Calculated properties

Q: What does TASK give for Si on C's site near the interface of nitrided SiO2 on the polar faces of 4H-SiC (3.1 Å into the 4H-SiC from interface 2, the C face, (000-1), of 4H-SiC against nitrided SiO2, at a site bonded to 4 Si) (remark: one site in one model; a metastable level in HSE06; includes a wider rearrangement of the stack; not converged with the cell's size; the same calculation in HSE06 missed its lab check)?
A: The transition level above valence band of 4H-SiC (+4/+3) is 0.10 eV.